Formula & Method & Remark & ΔE$_m$ ([1-10]) [eV] & ΔE$_m$ ([11-1]) [eV] & Lowest activation energy for migration along the boundary minus that in the bulk [eV] & Migration barrier in the easiest direction minus the bulk's, plus the segregation energy [eV] \\
\hline
diffusion of the interstitial N along the (112)[1-10] symmetric tilt grain boundary in θ-CuAl2 & GGA-PBEsol & not checked against measurements; some host atoms leave their sites in the lowest form & 1.72 & 1.72 & 0.17 & 0.04 \\